DFT results

According to PBEsol, Cl on Si's site in PtSi (Pnma) (remark: not checked against measurements; the crystal distorts easily, so it may depend on the cell) has a formation energy relative to that of Cl's most stable site (extreme Si-rich limit, where a native defect costs no energy) of 0.66 eV.